Within DFT (LDA), a perovskite BaZrO$_3$ supercell of 8 formula units with 2 Zr replaced by Sc and 1 O removed (lowest arrangement found, stress-free, space group Amm2, pseudocubic axes a ≤ b ≤ c) (remark: not checked against measurements; functionals disagree on whether it's polar; includes local shifts around the defects) is found to have a mean Zr polar displacement ⟨u$_a$⟩ of 0.007 angstrom, an average polar displacement of Zr along b of 0.007 angstrom and a mean Zr polar displacement ⟨u$_c$⟩ of 0.000 angstrom.

perovskite SrZrO$_3$:Zn,La (1 Zn_Zr + 2 La_Sr per 8 f.u.) (lowest arrangement found, stress-free, space group P1, pseudocubic axes a ≤ b ≤ c) was studied in r2SCAN+rVV10 (remark: not checked against measurements; includes local shifts around the defects), where its mean Zr polar displacement ⟨u$_a$⟩ equals 0.002 angstrom, its average polar displacement of Zr along b equals 0.010 angstrom and its mean Zr polar displacement ⟨u$_c$⟩ equals 0.010 angstrom.